TiRh₄ (I4/mmm, No. 139) was studied in GGA-PBEsol (remark: without LO-TO splitting), where its top zone-centre optical mode equals 240 cm⁻¹.

AgCu5 (P4/mmm) (+1.5% uniaxial strain along [110]) was studied in EAM (force field) (remark: without LO-TO splitting), where its top zone-centre optical mode equals 253 cm⁻¹.

FrAu₂CuTe₂ (C2/m, No. 12) was studied in GGA-PBEsol (remark: without LO-TO splitting), where its top zone-centre optical mode equals 259 cm⁻¹.

Ge3SeTe2 (P3m1) (+2.4% biaxial strain in the (0001) plane, other dimensions held) was studied in LDA (remark: without LO-TO splitting), where its top zone-centre optical mode equals 180 cm⁻¹.

Ti5WZn2 (I4/mmm) was studied in PET-OMat-S (machine-learned potential) (remark: without LO-TO splitting), where its top zone-centre optical mode equals 237 cm⁻¹.

Within PET-OMat-S (machine-learned potential), Y₃ScCu₄ (P4/mmm, No. 123) (remark: without LO-TO splitting) is found to have a top zone-centre optical mode of 202 cm⁻¹.

HfSeH2 (R-3m) was studied in HSE06+D3 (remark: without LO-TO splitting), where its top zone-centre optical mode equals 1396 cm⁻¹.

Sc₄SnN₂S (P6̄m2, No. 187) was studied in PET-MAD-S 1.6 (machine-learned potential) (remark: without LO-TO splitting), where its top zone-centre optical mode equals 458 cm⁻¹.

PtN₂O₂ (R3̄m, No. 166) (at 3 gigapascals) was studied in HSE06+D3 (remark: without LO-TO splitting), where its top zone-centre optical mode equals 2575 cm⁻¹.

N₃Cl (Cmc2₁, No. 36) (at 8 gigapascals) was studied in PET-OMAD-S+D3(BJ) (machine-learned potential) (remark: without LO-TO splitting), where its top zone-centre optical mode equals 2224 cm⁻¹.

KAg₃ZrSe₄ (P4̄3m, No. 215) was studied in AM05 (remark: without LO-TO splitting), where its top zone-centre optical mode equals 286 cm⁻¹.

Within GGA-PBEsol, MnRh2Ga (Fm-3m) (-0.75% uniaxial strain along [001]) (remark: without LO-TO splitting) is found to have a top zone-centre optical mode of 243 cm⁻¹.